Computed values

| formula | space group | case | theory | remark | result |
|---|---|---|---|---|---|
| rhenium at the [1-10] tilt Σ11 (113) symmetric coincidence-site-lattice grain boundary in FCC Cu | - | one solute atom per 0.85 nm² | GGA-PBEsol | only its sign in r2SCAN was checked against measurements | Rice-Wang change in the work of separation per solute atom (negative if embrittling) (solute at its most stable site on either fracture surface) -0.03 eV |
| amorphous In-Ga oxide (In:Ga = 1:5) | - | O atom (neighbours Ga at 1.87 Å (which has 5 O), Ga at 1.89 Å (4 O), In at 2.26 Å (6 O); 4.05 Å from the defect) at an O vacancy holding one H (charge 0; as H on metal; the missing O was bonded to 1 In and 2 Ga; nearest metals Ga at 1.9 Å, In at 2.2 Å, Ga at 2.3 Å, Ga at 3.1 Å and Ga at 3.5 Å) | r²SCAN | a learned potential made the glass; this form is never the stable one in HSE06 | net s spin on the atom (in its PAW sphere) 0.006 electrons; net p spin on the atom (in its PAW sphere) 0.047 electrons |
| ScF3(100) (6-fold coordinated site) | - | ligand transfer F* + AlCl(CH3)2 → CH3* + AlFCl(CH3), which hands CH3 to a top Sc atom (originally bonded to 6 F), 1.62 nm² cell | rev-vdW-DF2//r²SCAN+rVV10 | not checked against measurements | adsorption energy before reaction (negative if bound) -1.84 eV; reaction energy (from the separated reactants to the separated products) 0.70 eV; reaction energy (from the separated reactants to the adsorbed products, before desorption) -1.72 eV; desorption energy of the gaseous product 2.42 eV |
| a Ga vacancy near the interface of pseudomorphic Al0.25Ga0.75N on GaN(0001) | - | 6.2 Å into the GaN from interface 1, the Ga face, (0001), of GaN against Al0.25Ga0.75N, at a site bonded to 4 N | HSE | one site in one model; this method missed its lab check | vertical level above valence band of GaN (charge -1 to -2) 2.42 eV; relaxation energy after the vertical transition (charge -1 to -2) 0.60 eV; vertical level above valence band of GaN (charge -2 to -1) 1.28 eV; relaxation energy after the vertical transition (charge -2 to -1) 0.54 eV; mass-weighted displacement ΔQ between the charge states (-1/-2) 1.8 amu^½ Å |
| amorphous In-Zn oxide (In:Zn = 5:1) | - | In atom (neighbours O at 2.15, 2.16, 2.18, 2.23 and 2.45 Å; H at 1.82 Å; nearest metal Zn at 3.06 Å; 1.82 Å from the defect) at an O vacancy holding one H (charge -1; as H on metal; the missing O was bonded to 3 In; nearest metals In at 1.7 Å, In at 1.9 Å, In at 2.3 Å, Zn at 3.0 Å and In at 3.8 Å) | HSE06 on r²SCAN geometries | such values missed their lab check, which had only other elements; a learned potential made the glass; it may ionize in a larger cell; metals trap two of the electrons, and in HSE06 such forms are almost never as stable as charge +1 | quadrupole coupling C_Q of ¹¹⁵In 179 MHz; field-gradient asymmetry η 0.61 |
| α-Al2O3 | R-3c | Ag_i defect, charge 0, spin 1/2, about C3 symmetry, nucleus: O with 4 Al at 1.80 to 2.00 Å, 4.42 Å from the atom with the most spin, mean of 3 alike | HSE | this charge is never the stable one | net p spin on the atom (in its PAW sphere) 0.002 electrons |
| InN (10-10) surface, otherwise clean | - | reaction In(CH3)3(g) + NH2* → NH(In(CH3)2)* + CH4(g) (exchange with a surface group; the two bonds swap partners) at a surface In atom, a neighbouring N bears H, 1.61 nm² cell | r²SCAN+rVV10 | other bonds change too; the surface rearranged as it relaxed | In-N distance at the transition state (a bond that the reaction forms) 3.28 Å; C-H distance at the transition state (a bond that the reaction forms) 1.35 Å; In-C distance at the transition state (a bond that the reaction breaks) 2.51 Å; N-H distance at the transition state (a bond that the reaction breaks) 1.42 Å; lower bound on the transition state's imaginary frequency 1277 cm-1 |
| amorphous indium gallium oxide with an atomic In:Ga ratio of 1:1 | - | Ga atom (bonded to 4 O; 2.36 Å from the defect) at interstitial H (charge -1; as a hydroxyl; nearest metals Ga at 2.4 Å, In at 2.7 Å, In at 2.8 Å, Ga at 3.0 Å and Ga at 3.1 Å) | r²SCAN | such values missed their lab check; a learned potential made the glass; it may ionize in a larger cell; metals trap two of the electrons, and in HSE06 such forms are almost never as stable as charge +1 | quadrupole coupling C_Q of ⁷¹Ga 26.1 MHz; field-gradient asymmetry η 0.43 |
| 4H-SiC:Cd (P63mc, [Cd] = 1.3×10²¹ cm⁻³, 2.78% of C sites) | - | periodic array of neutral dopants, site beside 4 Si (hexagonal), at the undoped r2SCAN lattice, site symmetry 3m, no spin-orbit coupling | LAK on r²SCAN geometries | not checked against measurements; another form is close in energy, and other methods may prefer it | computed mean energy of the second-lowest minority-spin impurity band in the gap (above the valence band edge) 2.17 eV; computed bottom of the second-lowest minority-spin impurity band in the gap (above the valence band edge) 1.83 eV; computed top of the second-lowest minority-spin impurity band in the gap (above the valence band edge) 2.83 eV; filling of the second-lowest minority-spin impurity band in the gap 80 %; share on Cd of the second-lowest minority-spin impurity band in the gap 30 %; share on Cd's neighbors of the second-lowest minority-spin impurity band in the gap 31 % |
| H-terminated Si(100)-(2×1) (one H per dimer atom) | - | N atom (in C6H18N3V; bonded to 2 C and V; one of 3 alike) of the adsorbed product of the step Si-H* + V(NMe2)4 → Si-V(NMe2)3* + HNMe2, coverage 0.85 per nm² | PBEsol ΔSCF on r²SCAN+rVV10 geometries | its lab check passed, but had no case like this; the product may have lower forms | core-level N 1s binding energy (from the vacuum level of the adsorbate-free surface, calibrated to one measured line) 402.83 eV |
| R3m-phase InGaZnO4 doped on the Ga site at B/(B + Ga) = 11.1 at.% (1.4×10²¹ B atoms/cm³) | - | crystal with Ga and Zn in separate layers, periodic array of neutral dopants, at the undoped r2SCAN lattice, site symmetry m | r²SCAN | not checked against measurements; another form is close in energy, and other methods may prefer it | mean linear lattice strain if the cell were freed -0.482 %; lattice strain along c if the cell were freed -0.004 %; lattice strain perpendicular to c if the cell were freed -0.721 %; linear lattice strain per dopant density -3.54 Å³; computed change in the band gap from the dopants' lattice strain alone 0.044 eV |
| reaction N2H4* → 2 NH2* on Rh(111) precovered with 2.5 Me-amd per nm² | - | 1.57 nm² cell, Me-amd: N,N'-dimethylacetamidinate | harmonic transition-state theory on r²SCAN+rVV10//rev-vdW-DF2 | the same calculation in rev-vdW-DF2 missed its lab check on clean surfaces' barriers; any barrier to entering the layer is left out; the slab's lower magnetic state isn't used | log10 of the reaction probability per collision from the gas (300 °C, if the layer doesn't block it) 0.0 |
| trigonal Nb2N | P-31m | Sn diffusion by exchange with a vacancy, on Nb's site, paired with a vacancy of Nb | r²SCAN | - | Bader charge of Sn (in the lowest state) -0.52 e; magnetic moment of Sn (in the lowest state) 0 μB; relaxation volume (in the lowest state) 3.5 Å³; shortest Sn-Nb distance (in the lowest state) 2.70 Å; shortest Sn-N distance (in the lowest state) 3.09 Å |
| (0001)-oriented wurtzite Al0.67Sc0.33N between shorted (110)-oriented molybdenum electrodes | - | 8 cation planes thick, ordered alloy with zigzag chains of the rarer cation, bcc Mo strained to fit the film, abrupt single-domain model, with 1/3 N removed and 1/3 O added for each outermost cation at its top interface, polarized away from the top interface, at the interface that the polarization points away from | r²SCAN+rVV10 | not checked against measurements | greatest height of the film's O beyond its outermost cations 0.37 Å |
| a Si vacancy near the interface of nitrided SiO2 on Si0.75Ge0.25(110) strained to Si | - | 2.7 Å into the Si0.75Ge0.25 from interface 1, at a site bonded to 2 Ge + 2 Si, Fermi level at the VBM of Si0.75Ge0.25, against Si | HSE | one site in one model; not checked against measurements | formation energy (charge -1) 3.65 eV; formation energy (charge -2) 4.56 eV |
| wet-etch step in which aqueous F⁻ breaks the Ge-O bond of Ge(OH)3-OSiH3 (cluster model for SiGe oxide) | - | 6 further explicit waters, etchant at 1 mol/L, associative path | ωB97M-V/C-PCM//B3LYP-D4 | this method missed its lab check | Gibbs energy barrier at 25 °C (largest rise from the reactants or any minimum reached first) 56.0 kJ/mol; log10 of the Eyring rate per bond in s⁻¹ (25 °C, 1 mol/L of etchant) 3.0 |